Crystal	Symmetry	System	Theory	Remark	Substitution energy E_sub [eV]
Al9 Mn3 Si1	P6_3/mmc	zinc atom occupying an aluminum lattice site (13-fold site), 1 in every 18 substituted	DFT (r2SCAN)	-	0.32
In2 S3	R-3c	bromine atom occupying a sulfur lattice site, 1 in every 18 substituted	hybrid DFT (HSE06)	doubtful: it includes the strain energy of another functional's geometry	0.60
Mg1 S3 Zn2	P31m	bromine atom occupying a sulfur lattice site (next to 4 Zn), 1 in every 18 substituted	vdW-DF3-opt2	doubtful: it includes the strain energy of another functional's geometry	1.88
Cu1 Mg1 Y1	Pbcm	gold atom occupying a magnesium lattice site, 1 in every 8 substituted	DFT (r2SCAN)	-	-1.33
ordered Cd0.25Zn0.75O	P2_1	fluorine atom occupying an oxygen lattice site (site 1 of 4), 1 in every 16 substituted	DFT (LDA)	doubtful: it includes the strain energy of another functional's geometry	-0.38
6R-TaSe2	-	arsenic atom occupying a selenium lattice site (site 1 of 4), 1 in every 16 substituted	rev-vdW-DF2	doubtful: it includes the strain energy of another functional's geometry	1.08
Cd1 Pb3 S4	Imm2	silver atom occupying a lead lattice site (5-fold site), 1 in every 9 substituted	DFT (LDA)	-	1.33
Ge4 Ir1 La2 Ni3	Cmm2	indium atom occupying a germanium lattice site (next to 2 Ir and 2 Ni), 1 in every 12 substituted	DFT (r2SCAN)	-	0.76